Relaxed structures from a DFT study of these cases, among others:
- the reaction 1/2 H2(g) → H(surface) on initially bare Ni(100), after adsorbing 1.0 H per nm²
- the reaction H(g) → H(surface) on initially bare Ni(100), after adsorbing 1.0 H per nm²
- the removal of one surface atom as Ni(g) on initially bare Ni(100), after adsorbing 1.0 H per nm²
- the removal of one surface atom as Ni(g) on bare Ni(100)
- the reaction 1/2 H2(g) → H(surface) on initially bare Ni(100), after adsorbing 4.2 H per nm²
- the reaction H(g) → H(surface) on initially bare Ni(100), after adsorbing 4.2 H per nm²
- the removal of one surface atom as Ni(g) on initially bare Ni(100), after adsorbing 4.2 H per nm²
- the reaction 1/2 H2(g) → H(surface) on initially bare Ni(100), after adsorbing 8.3 H per nm²

They can include metastable forms and reference structures, such as a clean host or a free molecule. Learned potentials proposed many of the starting structures, and made any amorphous part.

The starting surface (Ni80, net moment 60.5 μB), relaxed in r2SCAN+rVV10 with the first 32 atoms held:
80
Lattice="9.8011 0 0 0 9.8011 0 0 0 26" pbc="T T F"
Ni 1.225 1.225 2
Ni 3.675 1.225 2
Ni 6.126 1.225 2
Ni 8.576 1.225 2
Ni 1.225 3.675 2
Ni 3.675 3.675 2
Ni 6.126 3.675 2
Ni 8.576 3.675 2
Ni 1.225 6.126 2
Ni 3.675 6.126 2
Ni 6.126 6.126 2
Ni 8.576 6.126 2
Ni 1.225 8.576 2
Ni 3.675 8.576 2
Ni 6.126 8.576 2
Ni 8.576 8.576 2
Ni 0 0 3.733
Ni 2.45 0 3.733
Ni 4.901 0 3.733
Ni 7.351 0 3.733
Ni 0 2.45 3.733
Ni 2.45 2.45 3.733
Ni 4.901 2.45 3.733
Ni 7.351 2.45 3.733
Ni 0 4.901 3.733
Ni 2.45 4.901 3.733
Ni 4.901 4.901 3.733
Ni 7.351 4.901 3.733
Ni 0 7.351 3.733
Ni 2.45 7.351 3.733
Ni 4.901 7.351 3.733
Ni 7.351 7.351 3.733
Ni 1.225 1.225 5.477
Ni 3.676 1.225 5.477
Ni 6.126 1.225 5.477
Ni 8.576 1.225 5.477
Ni 1.225 3.676 5.477
Ni 3.676 3.676 5.477
Ni 6.126 3.676 5.477
Ni 8.576 3.676 5.477
Ni 1.225 6.126 5.477
Ni 3.676 6.126 5.477
Ni 6.125 6.126 5.477
Ni 8.576 6.126 5.477
Ni 1.225 8.576 5.477
Ni 3.676 8.576 5.477
Ni 6.125 8.576 5.477
Ni 8.576 8.576 5.477
Ni 0 0 7.23
Ni 2.45 0 7.228
Ni 4.901 0 7.23
Ni 7.351 0 7.228
Ni 0 2.45 7.228
Ni 2.45 2.45 7.226
Ni 4.901 2.45 7.228
Ni 7.351 2.45 7.226
Ni 0 4.901 7.23
Ni 2.45 4.901 7.228
Ni 4.901 4.901 7.23
Ni 7.351 4.901 7.228
Ni 0 7.351 7.228
Ni 2.45 7.351 7.226
Ni 4.901 7.351 7.228
Ni 7.351 7.351 7.226
Ni 1.226 1.226 8.898
Ni 3.675 1.226 8.899
Ni 6.126 1.226 8.898
Ni 8.575 1.226 8.899
Ni 1.226 3.675 8.899
Ni 3.675 3.675 8.898
Ni 6.126 3.675 8.899
Ni 8.575 3.675 8.898
Ni 1.226 6.126 8.898
Ni 3.675 6.126 8.899
Ni 6.126 6.126 8.898
Ni 8.575 6.126 8.899
Ni 1.226 8.575 8.899
Ni 3.675 8.575 8.898
Ni 6.126 8.575 8.899
Ni 8.575 8.575 8.898

The surface at one coverage (HNi80, net moment 60.1 μB), relaxed in r2SCAN+rVV10 with the first 32 atoms held:
81
Lattice="9.8011 0 0 0 9.8011 0 0 0 26" pbc="T T F"
Ni 1.225 1.225 2
Ni 3.675 1.225 2
Ni 6.126 1.225 2
Ni 8.576 1.225 2
Ni 1.225 3.675 2
Ni 3.675 3.675 2
Ni 6.126 3.675 2
Ni 8.576 3.675 2
Ni 1.225 6.126 2
Ni 3.675 6.126 2
Ni 6.126 6.126 2
Ni 8.576 6.126 2
Ni 1.225 8.576 2
Ni 3.675 8.576 2
Ni 6.126 8.576 2
Ni 8.576 8.576 2
Ni 0 0 3.733
Ni 2.45 0 3.733
Ni 4.901 0 3.733
Ni 7.351 0 3.733
Ni 0 2.45 3.733
Ni 2.45 2.45 3.733
Ni 4.901 2.45 3.733
Ni 7.351 2.45 3.733
Ni 0 4.901 3.733
Ni 2.45 4.901 3.733
Ni 4.901 4.901 3.733
Ni 7.351 4.901 3.733
Ni 0 7.351 3.733
Ni 2.45 7.351 3.733
Ni 4.901 7.351 3.733
Ni 7.351 7.351 3.733
Ni 1.227 1.225 5.476
Ni 3.675 1.226 5.48
Ni 6.127 1.226 5.48
Ni 8.574 1.225 5.476
Ni 1.228 3.673 5.477
Ni 3.676 3.673 5.476
Ni 6.125 3.673 5.476
Ni 8.573 3.673 5.477
Ni 1.228 6.129 5.476
Ni 3.676 6.128 5.476
Ni 6.125 6.128 5.476
Ni 8.573 6.129 5.476
Ni 1.227 8.577 5.476
Ni 3.675 8.575 5.48
Ni 6.127 8.575 5.48
Ni 8.574 8.577 5.476
Ni 0 0 7.222
Ni 2.451 0 7.23
Ni 4.901 0 7.227
Ni 7.351 0 7.23
Ni 0 2.446 7.221
Ni 4.901 2.45 7.23
Ni 2.444 2.457 7.242
Ni 7.358 2.457 7.242
Ni 0 4.901 7.188
Ni 2.455 4.901 7.221
Ni 4.901 4.9 7.223
Ni 7.346 4.901 7.221
Ni 2.443 7.344 7.242
Ni 7.358 7.344 7.242
Ni 0 7.356 7.221
Ni 4.901 7.351 7.23
Ni 1.221 1.223 8.899
Ni 3.674 1.226 8.899
Ni 6.127 1.226 8.899
Ni 8.581 1.223 8.899
Ni 1.216 3.685 8.914
Ni 3.678 3.679 8.899
Ni 6.123 3.679 8.899
Ni 8.585 3.685 8.914
Ni 1.216 6.117 8.914
Ni 3.678 6.121 8.899
Ni 6.124 6.121 8.899
Ni 8.585 6.117 8.914
Ni 1.221 8.579 8.899
Ni 3.674 8.574 8.898
Ni 6.127 8.574 8.898
Ni 8.581 8.579 8.899
H 0 4.892 9.567

The surface at one coverage (H4Ni80, net moment 59.8 μB), relaxed in r2SCAN+rVV10 with the first 32 atoms held:
84
Lattice="9.8011 0 0 0 9.8011 0 0 0 26" pbc="T T F"
Ni 1.225 1.225 2
Ni 3.675 1.225 2
Ni 6.126 1.225 2
Ni 8.576 1.225 2
Ni 1.225 3.675 2
Ni 3.675 3.675 2
Ni 6.126 3.675 2
Ni 8.576 3.675 2
Ni 1.225 6.126 2
Ni 3.675 6.126 2
Ni 6.126 6.126 2
Ni 8.576 6.126 2
Ni 1.225 8.576 2
Ni 3.675 8.576 2
Ni 6.126 8.576 2
Ni 8.576 8.576 2
Ni 0 0 3.733
Ni 2.45 0 3.733
Ni 4.901 0 3.733
Ni 7.351 0 3.733
Ni 0 2.45 3.733
Ni 2.45 2.45 3.733
Ni 4.901 2.45 3.733
Ni 7.351 2.45 3.733
Ni 0 4.901 3.733
Ni 2.45 4.901 3.733
Ni 4.901 4.901 3.733
Ni 7.351 4.901 3.733
Ni 0 7.351 3.733
Ni 2.45 7.351 3.733
Ni 4.901 7.351 3.733
Ni 7.351 7.351 3.733
Ni 1.222 1.225 5.452
Ni 3.679 1.225 5.452
Ni 6.123 1.225 5.452
Ni 8.579 1.225 5.452
Ni 1.225 3.698 5.482
Ni 3.676 3.698 5.482
Ni 6.126 3.698 5.482
Ni 8.577 3.698 5.482
Ni 1.228 6.126 5.517
Ni 3.672 6.126 5.517
Ni 6.128 6.126 5.517
Ni 8.573 6.126 5.517
Ni 1.225 8.554 5.482
Ni 3.676 8.554 5.482
Ni 6.126 8.554 5.482
Ni 8.576 8.554 5.482
Ni 2.45 0.022 7.15
Ni 7.351 0.022 7.15
Ni 2.45 2.429 7.15
Ni 7.351 2.429 7.15
Ni 0 0.013 7.159
Ni 4.901 0.013 7.159
Ni 0 2.438 7.159
Ni 4.901 2.438 7.159
Ni 0 4.884 7.289
Ni 2.45 4.863 7.315
Ni 4.901 4.884 7.289
Ni 7.351 4.863 7.315
Ni 0 7.368 7.29
Ni 2.45 7.388 7.315
Ni 4.9 7.368 7.29
Ni 7.351 7.388 7.315
Ni 1.224 3.446 8.943
Ni 3.677 3.447 8.943
Ni 6.125 3.447 8.943
Ni 8.577 3.446 8.943
Ni 1.229 6.126 8.919
Ni 3.67 6.126 8.919
Ni 6.129 6.126 8.919
Ni 8.571 6.126 8.919
Ni 1.224 8.805 8.943
Ni 3.676 8.806 8.943
Ni 6.124 8.806 8.943
Ni 8.577 8.806 8.943
Ni 2.451 1.226 9.186
Ni 7.352 1.226 9.186
Ni 0 1.226 9.261
Ni 4.901 1.226 9.261
H 0 2.822 9.932
H 4.901 2.823 9.932
H 0 9.43 9.932
H 4.901 9.431 9.932

The surface at one coverage (H8Ni80, net moment 57.6 μB), relaxed in r2SCAN+rVV10 with the first 32 atoms held:
88
Lattice="9.8011 0 0 0 9.8011 0 0 0 26" pbc="T T F"
Ni 1.225 1.225 2
Ni 3.675 1.225 2
Ni 6.126 1.225 2
Ni 8.576 1.225 2
Ni 1.225 3.675 2
Ni 3.675 3.675 2
Ni 6.126 3.675 2
Ni 8.576 3.675 2
Ni 1.225 6.126 2
Ni 3.675 6.126 2
Ni 6.126 6.126 2
Ni 8.576 6.126 2
Ni 1.225 8.576 2
Ni 3.675 8.576 2
Ni 6.126 8.576 2
Ni 8.576 8.576 2
Ni 0 0 3.733
Ni 2.45 0 3.733
Ni 4.901 0 3.733
Ni 7.351 0 3.733
Ni 0 2.45 3.733
Ni 2.45 2.45 3.733
Ni 4.901 2.45 3.733
Ni 7.351 2.45 3.733
Ni 0 4.901 3.733
Ni 2.45 4.901 3.733
Ni 4.901 4.901 3.733
Ni 7.351 4.901 3.733
Ni 0 7.351 3.733
Ni 2.45 7.351 3.733
Ni 4.901 7.351 3.733
Ni 7.351 7.351 3.733
Ni 1.228 1.225 5.482
Ni 3.674 1.224 5.481
Ni 6.121 1.226 5.483
Ni 8.576 1.224 5.477
Ni 1.228 3.676 5.482
Ni 3.674 3.676 5.481
Ni 6.121 3.675 5.483
Ni 8.577 3.677 5.477
Ni 1.23 6.127 5.483
Ni 3.677 6.124 5.481
Ni 6.123 6.126 5.482
Ni 8.576 6.124 5.477
Ni 1.23 8.575 5.483
Ni 3.677 8.577 5.481
Ni 6.123 8.577 5.482
Ni 8.575 8.578 5.477
Ni 2.457 0.019 7.24
Ni 7.345 0.018 7.203
Ni 2.436 2.45 7.238
Ni 4.905 2.45 7.207
Ni 7.363 2.451 7.224
Ni 9.786 2.45 7.201
Ni 0.005 4.918 7.203
Ni 2.457 4.881 7.24
Ni 4.894 4.92 7.24
Ni 7.346 4.884 7.203
Ni 2.446 7.351 7.207
Ni 4.915 7.351 7.238
Ni 7.366 7.351 7.201
Ni 9.789 7.351 7.224
Ni 0.005 9.784 7.203
Ni 4.894 9.782 7.24
Ni 1.203 1.225 8.934
Ni 3.681 1.234 8.913
Ni 6.123 1.23 8.931
Ni 1.203 3.675 8.934
Ni 3.682 3.664 8.913
Ni 6.124 3.673 8.931
Ni 1.228 6.13 8.931
Ni 3.67 6.134 8.913
Ni 6.148 6.127 8.934
Ni 1.227 8.572 8.931
Ni 3.669 8.565 8.913
Ni 6.147 8.577 8.934
Ni 8.578 1.218 8.963
Ni 8.579 3.683 8.963
Ni 8.573 6.119 8.963
Ni 8.573 8.584 8.963
H 7.296 0.085 9.531
H 4.95 2.45 9.545
H 9.746 2.45 9.528
H 7.296 4.817 9.53
H 0.055 4.985 9.53
H 2.4 7.349 9.545
H 7.407 7.352 9.528
H 0.054 9.717 9.53

The surface at one coverage (H12Ni80, net moment 56 μB), relaxed in r2SCAN+rVV10 with the first 32 atoms held:
92
Lattice="9.8011 0 0 0 9.8011 0 0 0 26" pbc="T T F"
Ni 1.225 1.225 2
Ni 3.675 1.225 2
Ni 6.126 1.225 2
Ni 8.576 1.225 2
Ni 1.225 3.675 2
Ni 3.675 3.675 2
Ni 6.126 3.675 2
Ni 8.576 3.675 2
Ni 1.225 6.126 2
Ni 3.675 6.126 2
Ni 6.126 6.126 2
Ni 8.576 6.126 2
Ni 1.225 8.576 2
Ni 3.675 8.576 2
Ni 6.126 8.576 2
Ni 8.576 8.576 2
Ni 0 0 3.733
Ni 2.45 0 3.733
Ni 4.901 0 3.733
Ni 7.351 0 3.733
Ni 0 2.45 3.733
Ni 2.45 2.45 3.733
Ni 4.901 2.45 3.733
Ni 7.351 2.45 3.733
Ni 0 4.901 3.733
Ni 2.45 4.901 3.733
Ni 4.901 4.901 3.733
Ni 7.351 4.901 3.733
Ni 0 7.351 3.733
Ni 2.45 7.351 3.733
Ni 4.901 7.351 3.733
Ni 7.351 7.351 3.733
Ni 1.225 1.229 5.483
Ni 3.675 1.229 5.483
Ni 6.126 1.229 5.483
Ni 8.576 1.229 5.483
Ni 1.225 3.671 5.483
Ni 3.675 3.671 5.483
Ni 6.126 3.671 5.483
Ni 8.576 3.671 5.483
Ni 1.225 6.13 5.483
Ni 3.675 6.13 5.483
Ni 6.126 6.13 5.483
Ni 8.576 6.13 5.483
Ni 1.225 8.572 5.483
Ni 3.676 8.572 5.483
Ni 6.126 8.572 5.483
Ni 8.576 8.572 5.483
Ni 0 0.018 7.197
Ni 4.901 0.018 7.197
Ni 0 2.45 7.248
Ni 2.45 2.45 7.218
Ni 4.901 2.45 7.248
Ni 7.351 2.45 7.218
Ni 0 4.883 7.197
Ni 2.45 4.918 7.197
Ni 4.901 4.883 7.197
Ni 7.351 4.918 7.197
Ni 0 7.351 7.218
Ni 2.45 7.351 7.248
Ni 4.901 7.351 7.218
Ni 7.351 7.351 7.248
Ni 2.45 9.784 7.197
Ni 7.351 9.784 7.197
Ni 1.234 1.217 8.957
Ni 3.667 1.217 8.957
Ni 6.135 1.217 8.957
Ni 8.567 1.217 8.957
Ni 1.234 3.684 8.957
Ni 3.667 3.683 8.957
Ni 6.135 3.684 8.957
Ni 8.567 3.684 8.957
Ni 1.216 6.117 8.957
Ni 3.684 6.117 8.957
Ni 6.117 6.117 8.957
Ni 8.585 6.118 8.957
Ni 1.216 8.584 8.957
Ni 3.684 8.584 8.957
Ni 6.117 8.584 8.957
Ni 8.585 8.584 8.957
H 0 0.077 9.504
H 4.901 0.076 9.504
H 2.45 2.45 9.504
H 7.351 2.451 9.504
H 0 4.823 9.504
H 4.901 4.824 9.504
H 2.45 4.979 9.505
H 7.351 4.979 9.505
H 0 7.351 9.504
H 4.901 7.351 9.503
H 2.45 9.723 9.505
H 7.351 9.723 9.505

The surface at one coverage (H16Ni80, net moment 53.7 μB), relaxed in r2SCAN+rVV10 with the first 32 atoms held:
96
Lattice="9.8011 0 0 0 9.8011 0 0 0 26" pbc="T T F"
Ni 1.225 1.225 2
Ni 3.675 1.225 2
Ni 6.126 1.225 2
Ni 8.576 1.225 2
Ni 1.225 3.675 2
Ni 3.675 3.675 2
Ni 6.126 3.675 2
Ni 8.576 3.675 2
Ni 1.225 6.126 2
Ni 3.675 6.126 2
Ni 6.126 6.126 2
Ni 8.576 6.126 2
Ni 1.225 8.576 2
Ni 3.675 8.576 2
Ni 6.126 8.576 2
Ni 8.576 8.576 2
Ni 0 0 3.733
Ni 2.45 0 3.733
Ni 4.901 0 3.733
Ni 7.351 0 3.733
Ni 0 2.45 3.733
Ni 2.45 2.45 3.733
Ni 4.901 2.45 3.733
Ni 7.351 2.45 3.733
Ni 0 4.901 3.733
Ni 2.45 4.901 3.733
Ni 4.901 4.901 3.733
Ni 7.351 4.901 3.733
Ni 0 7.351 3.733
Ni 2.45 7.351 3.733
Ni 4.901 7.351 3.733
Ni 7.351 7.351 3.733
Ni 1.225 1.225 5.487
Ni 3.676 1.225 5.487
Ni 6.126 1.225 5.487
Ni 8.576 1.225 5.487
Ni 1.225 3.675 5.487
Ni 3.676 3.675 5.487
Ni 6.126 3.675 5.487
Ni 8.576 3.675 5.487
Ni 1.225 6.126 5.487
Ni 3.676 6.125 5.487
Ni 6.126 6.126 5.487
Ni 8.576 6.126 5.487
Ni 1.225 8.576 5.487
Ni 3.676 8.576 5.487
Ni 6.126 8.576 5.487
Ni 8.576 8.576 5.487
Ni 0 0 7.211
Ni 2.45 0 7.21
Ni 4.901 0 7.21
Ni 7.351 0 7.211
Ni 0 2.45 7.211
Ni 2.45 2.45 7.211
Ni 4.901 2.45 7.21
Ni 7.351 2.45 7.211
Ni 0 4.901 7.21
Ni 2.451 4.9 7.21
Ni 4.901 4.901 7.211
Ni 7.351 4.9 7.21
Ni 0 7.351 7.21
Ni 2.45 7.351 7.21
Ni 4.901 7.351 7.21
Ni 7.351 7.351 7.21
Ni 1.225 1.225 8.989
Ni 3.675 1.225 8.988
Ni 6.126 1.225 8.988
Ni 8.576 1.225 8.989
Ni 1.225 3.675 8.989
Ni 3.675 3.675 8.989
Ni 6.126 3.675 8.989
Ni 8.576 3.675 8.989
Ni 1.225 6.125 8.988
Ni 3.675 6.125 8.989
Ni 6.126 6.126 8.989
Ni 8.576 6.126 8.988
Ni 1.225 8.576 8.989
Ni 3.676 8.576 8.989
Ni 6.125 8.576 8.989
Ni 8.576 8.576 8.989
H 0 0 9.472
H 2.45 0 9.471
H 4.901 0 9.472
H 7.351 0 9.472
H 0 2.451 9.472
H 2.45 2.45 9.472
H 4.901 2.45 9.472
H 7.351 2.451 9.472
H 0 4.901 9.472
H 2.45 4.901 9.472
H 4.901 4.901 9.472
H 7.351 4.901 9.472
H 0 7.351 9.471
H 2.45 7.351 9.471
H 4.901 7.351 9.472
H 7.351 7.351 9.471

The surface at one coverage (H24Ni80, net moment 48 μB), relaxed in r2SCAN+rVV10 with the first 32 atoms held:
104
Lattice="9.8011 0 0 0 9.8011 0 0 0 26" pbc="T T F"
Ni 1.225 1.225 2
Ni 3.675 1.225 2
Ni 6.126 1.225 2
Ni 8.576 1.225 2
Ni 1.225 3.675 2
Ni 3.675 3.675 2
Ni 6.126 3.675 2
Ni 8.576 3.675 2
Ni 1.225 6.126 2
Ni 3.675 6.126 2
Ni 6.126 6.126 2
Ni 8.576 6.126 2
Ni 1.225 8.576 2
Ni 3.675 8.576 2
Ni 6.126 8.576 2
Ni 8.576 8.576 2
Ni 0 0 3.733
Ni 2.45 0 3.733
Ni 4.901 0 3.733
Ni 7.351 0 3.733
Ni 0 2.45 3.733
Ni 2.45 2.45 3.733
Ni 4.901 2.45 3.733
Ni 7.351 2.45 3.733
Ni 0 4.901 3.733
Ni 2.45 4.901 3.733
Ni 4.901 4.901 3.733
Ni 7.351 4.901 3.733
Ni 0 7.351 3.733
Ni 2.45 7.351 3.733
Ni 4.901 7.351 3.733
Ni 7.351 7.351 3.733
Ni 1.232 1.225 5.511
Ni 3.66 1.225 5.476
Ni 6.11 1.225 5.456
Ni 8.593 1.226 5.457
Ni 1.233 3.675 5.511
Ni 3.661 3.675 5.476
Ni 6.11 3.675 5.456
Ni 8.593 3.676 5.457
Ni 1.233 6.126 5.511
Ni 3.661 6.125 5.476
Ni 6.11 6.126 5.456
Ni 8.593 6.126 5.457
Ni 1.233 8.576 5.511
Ni 3.661 8.576 5.476
Ni 6.11 8.576 5.456
Ni 8.593 8.576 5.457
Ni 2.483 -0.001 7.248
Ni 7.303 0.001 7.199
Ni 2.483 2.449 7.248
Ni 4.885 2.449 7.186
Ni 7.303 2.451 7.199
Ni 2.484 4.9 7.248
Ni 4.885 4.899 7.186
Ni 7.304 4.901 7.2
Ni 4.885 7.35 7.186
Ni 2.484 7.35 7.248
Ni 7.304 7.352 7.2
Ni 4.885 9.8 7.186
Ni 0.03 0 7.312
H 8.615 1.225 7.288
Ni 0.03 2.451 7.312
H 8.614 3.676 7.29
Ni 0.03 4.901 7.313
H 8.614 6.126 7.283
Ni 0.03 7.351 7.313
H 8.614 8.576 7.287
H 6.79 1.226 8.476
H 6.79 3.677 8.475
H 6.791 6.127 8.475
H 6.79 8.577 8.475
Ni 3.8 1.223 9.004
Ni 3.801 3.674 9.004
Ni 3.801 6.124 9.004
Ni 3.801 8.574 9.004
Ni 1.308 1.225 9.061
Ni 1.309 3.675 9.06
Ni 1.309 6.126 9.06
Ni 1.308 8.576 9.061
Ni 8.469 1.227 9.216
Ni 8.47 3.677 9.216
Ni 8.47 6.127 9.216
Ni 8.469 8.577 9.216
H 0.024 0 9.353
Ni 6.072 0 9.405
H 0.024 2.451 9.355
Ni 6.072 2.451 9.405
H 0.024 4.902 9.354
Ni 6.073 4.901 9.405
H 0.024 7.351 9.353
Ni 6.073 7.351 9.405
H 2.488 0.002 9.515
H 2.488 2.452 9.515
H 2.488 4.903 9.515
H 2.488 7.353 9.515
H 7.709 0.001 10.079
H 5.165 1.226 10.08
H 7.709 2.451 10.078
H 5.164 3.677 10.079
H 7.709 4.901 10.078
H 5.165 6.127 10.08
H 7.709 7.352 10.079
H 5.165 8.577 10.08
